PBEsol predicts that the band of the antisymmetric Si-O stretch of O bonded to two Si (mixed with the Si-O stretch of OH bonded to Si; the lower in wavenumber of 2 such; one mode per cell) at the reacting site after the step O-H* + O-SiMe2(NMe2)* → (O)2SiMe2* + HNMe2 (earlier: SiMe2(NMe2)2 binds at O-H and loses NMe2 as HNMe2) on amorphous SiO2 with 4.1 OH/nm² (1.5 nm² cell) (remark: not checked against measurements; one small patch, and a learned potential made the glass; the product may have lower forms) has an IR intensity per cell with the field normal to the surface of 8.2 km/mol.
rev-vdW-DF2 gives the band of the wag of SiH2 bonded to two Si (mixed with the twist of SiH2 bonded to two Si; one mode per cell) at the reacting site after the step Si2H6(g) → Si2H5* + H* (at the two atoms of one dimer (bare Si and bare Si)) on Si(001)-(2×1) surface terminated with hydrogen except at the reaction site (2.4 nm² cell) (remark: not checked against measurements; the product may have lower forms) an IR intensity per cell with the field normal to the surface of 40 km/mol.
rev-vdW-DF2 gives the band of the Mo-O stretch of O bonded to Al and Mo (mixed with the Al-O stretch of O bonded to Al and Mo; one mode per cell) at the reacting site after the step MoO2Cl2 → MoO2Cl* + Cl* on bare AlN(10-10) (0.9 nm² cell) (remark: not checked against measurements; the product may have lower forms) an IR intensity per cell with the field normal to the surface of 0.5 km/mol.
PBEsol predicts that the band of the C-O stretch of CO bonded to Mo (the lower in wavenumber of 2 such; 2 modes per cell) at the reacting site after the step Mo(CO)6 → Mo(CO)5* + CO on hydroxylated (-111) surface of monoclinic HfO2 with 2.3 terminal OH/nm² and 2.3 bridging OH/nm² (1.3 nm² cell) (remark: not checked against measurements; the product may have lower forms) has an IR intensity per cell with the field normal to the surface of 210 km/mol.